When the recoil ejection of Cl from the surface of reconstructed, initially unterminated m-HfO₂(001) with 2 Cl substituting for each O (0.9 per nm²) (kick along the outward normal to the Cl atom, which has 1 Cl-Hf bond to the surface and is outermost, 1.06 nm² cell at 0 K) is calculated with r2SCAN molecular dynamics (remark: not checked against measurements; the fragment may still share charge with the slab where its flight was stopped), the minimum recoil energy for ejection is 6.52 eV and the minimum recoil energy for ejection over the removal energy at frozen geometry is 1.16. When the recoil ejection of CuCl from the surface of initially clean Cu(111) with 6.1 Cl atoms added per nm² (kick along the outward normal to the group CuCl as a whole with ligands that it shared with its neighbours, which has 9 Cu-Cu and 2 Cl-Cu bonds to the surface and whose Cu lies 1.86 Å below the highest atom, 0.66 nm² cell at 0 K) is calculated with r2SCAN molecular dynamics (remark: this method missed its lab check on differences between elements' cohesive energies; it passes close to another atom; the threshold for a recoil of one of its atoms alone could be quite different), the minimum recoil energy for ejection is 6.59 eV and the minimum recoil energy for ejection over the removal energy at frozen geometry is 1.39. We ran r2SCAN molecular dynamics on the recoil ejection of F from the surface of initially bare cubic TaN(100), then modified (added F: 1.3 per nm²) (kick along the outward normal to the F atom, which has 1 F-Ta bond to the surface and is outermost, 0.77 nm² cell at 0 K) (remark: not checked against measurements; the fragment may still share charge with the slab where its flight was stopped) and found that its minimum recoil energy for ejection is 6.11 eV and its minimum recoil energy for ejection over the removal energy at frozen geometry is 0.99. We ran r2SCAN molecular dynamics on the recoil ejection of F from the surface of F/Ge(100) at a coverage of 12.5 nm⁻² (substrate initially bare with p(2×2) buckled dimers) (kick along the outward normal to the F atom, which has 1 F-Ge bond to the surface and is outermost, 1.28 nm² cell at 0 K) (remark: this method missed its lab check on differences between elements' cohesive energies) and found that its minimum recoil energy for ejection is 5.30 eV and its minimum recoil energy for ejection over the removal energy at frozen geometry is 1.08. We ran r2SCAN molecular dynamics on the recoil ejection of SiF from the surface of Si(110), with one H on each top Si atom, then modified (H replaced by F: 7.2 per nm²) (kick along the outward normal to the group SiF as a whole, which has 3 Si-Si bonds to the surface and whose Si lies 1.33 Å below the highest atom, 1.25 nm² cell at 0 K) (remark: this method missed its lab check on differences between elements' cohesive energies; a weaker kick sends it skimming sideways, and might free it in the end; the threshold for a recoil of one of its atoms alone could be quite different) and found that its minimum recoil energy for ejection is 8.64 eV and its minimum recoil energy for ejection over the removal energy at frozen geometry is 1.34. We ran r2SCAN molecular dynamics on the recoil ejection of ZrBr3 from the surface of initially bare monoclinic ZrO2(-111), then modified (O replaced by 2 Br: 6.8 per nm²) (kick along the outward normal to the group ZrBr3 as a whole, which has 3 Zr-Br bonds to the surface and whose Zr lies 2.12 Å below the highest atom, 1.33 nm² cell at 0 K) (remark: not checked against measurements; may be off, as the trajectory didn't conserve energy well; the threshold for a recoil of one of its atoms alone could be quite different) and found that its recoil ejection threshold for Zr leaving as ZrBr₄ is 2.26 eV. When the recoil ejection of H from the surface of initially clean Mo(110) with 10.7 H atoms added per nm² (kick along the outward normal to the H atom, which has 3 H-Mo bonds to the surface and is outermost, 0.84 nm² cell at 0 K) is calculated with r2SCAN molecular dynamics (remark: this method missed its lab check on differences between elements' cohesive energies), the minimum recoil energy for ejection is 3.22 eV and the minimum recoil energy for ejection over the removal energy at frozen geometry is 1.01. When the recoil ejection of MgF from the surface of MgO(100) slab, bare before O was replaced by 2 F at 2.8 per nm² (kick along the outward normal to the group MgF as a whole with ligands that it shared with its neighbours, which has 3 Mg-F and 1 F-Mg bonds to the surface and whose Mg is outermost, 1.41 nm² cell at 0 K) is calculated with r2SCAN molecular dynamics (remark: not checked against measurements; it probably comes clear as an ion, and the cost of making it neutral is counted; the threshold for a recoil of one of its atoms alone could be quite different), the minimum recoil energy for ejection is 15.3 eV and the minimum recoil energy for ejection over the removal energy at frozen geometry is 1.39.